{"compound": "one Se atom on free-standing monolayer h-BN with a four-atom hole (one N and its three neighbours) whose 6 rim atoms are replaced by O", "method": "transition-state theory on HSE06-D3(BJ) on r2SCAN+rVV10 geometries", "remark": "not checked against measurements; the atom probably desorbs more easily than it passes; rough, by a factor of ten or more; no tunnelling", "log10 of the rate of crossing the barrier through the sheet in s⁻¹ (from where it lands, 25 °C)": -12.7, "log10 of the rate of crossing the barrier through the sheet in s⁻¹ (from where it lands, 400 °C)": 0.6}
{"compound": "one O atom on free-standing monolayer 1H-MoS2 with one S vacancy in the upper face", "method": "transition-state theory on rev-vdW-DF2 on r2SCAN+rVV10 geometries", "remark": "not checked against measurements; bonds of the sheet break open; the guest pulls one of the sheet's atoms from its place; assumes that the spin changes freely; rough, by a factor of ten or more; no tunnelling", "log10 of the rate of crossing the barrier through the sheet in s⁻¹ (from where it lands from above, 25 °C)": -91.5, "log10 of the rate of crossing the barrier through the sheet in s⁻¹ (from where it lands from above, 400 °C)": -33.3}